DFT results

* gaseous InMe(OMe), name: methoxo(methyl)indium: ωB97M-V//ωB97X-D3(BJ) cation relaxation energy (E_relaxed − E_neutral geometry) -1.05 eV, energy change of the anion on relaxation from the neutral geometry -0.32 eV
* gaseous RhClBr, name: bromochlororhodium: ωB97M-V//ωB97X-D3(BJ) (remark: a ground state's spin is unsure) cation relaxation energy (E_relaxed − E_neutral geometry) -0.18 eV
* gaseous CF3CH2, name: 2,2,2-trifluoroethyl radical: ωB97M-V//ωB97X-D3(BJ) ΔE_relax (cation, neutral geometry → rearranged cation geometry) -1.87 eV, energy change of the anion on relaxation from the neutral geometry -0.44 eV
* gaseous ZrEtCl2, name: dichloro(ethyl)zirconium: ωB97M-V//ωB97X-D3(BJ) cation relaxation energy (E_relaxed − E_neutral geometry) -0.14 eV
* gaseous CrOF2, name: difluorooxochromium: ωB97M-V//ωB97X-D3(BJ) cation relaxation energy (E_relaxed − E_neutral geometry) -0.45 eV, energy change of the anion on relaxation from the neutral geometry -0.50 eV
* gaseous TiCp(NMe2)3, name: (cyclopentadienyl)tris(dimethylamido)titanium: ωB97M-V//ωB97X-D3(BJ) cation relaxation energy (E_relaxed − E_neutral geometry) -0.52 eV
* gaseous Ru(allyl)Cl(CO)2, name: (allyl)dicarbonylchlororuthenium: ωB97M-V//ωB97X-D3(BJ) cation relaxation energy (E_relaxed − E_neutral geometry) -0.66 eV, energy change of the anion on relaxation from the neutral geometry -0.37 eV
* gaseous AlCl3(NCMe), name: (acetonitrile)trichloroaluminium: ωB97M-V//ωB97X-D3(BJ) cation relaxation energy (E_relaxed − E_neutral geometry) -0.69 eV, energy change of the anion on relaxation from the neutral geometry -1.14 eV
* gaseous Rh(CO)2(NO), name: dicarbonyl(nitrosyl)rhodium: ωB97M-V//ωB97X-D3(BJ) cation relaxation energy (E_relaxed − E_neutral geometry) -0.72 eV, energy change of the anion on relaxation from the neutral geometry -0.27 eV
* gaseous AlCpMe2, name: (cyclopentadienyl)dimethylaluminium: ωB97M-V//ωB97X-D3(BJ) cation relaxation energy (E_relaxed − E_neutral geometry) -0.19 eV
* gaseous Si(NMe2)2(NEtMe), name: bis(dimethylamido)(ethylmethylamido)silicon: ωB97M-V//ωB97X-D3(BJ) cation relaxation energy (E_relaxed − E_neutral geometry) -1.47 eV, energy change of the anion on relaxation from the neutral geometry -0.92 eV
* gaseous SnOF, name: fluorooxotin: ωB97M-V//ωB97X-D3(BJ) (remark: a ground state's spin is unsure) cation relaxation energy (E_relaxed − E_neutral geometry) -0.39 eV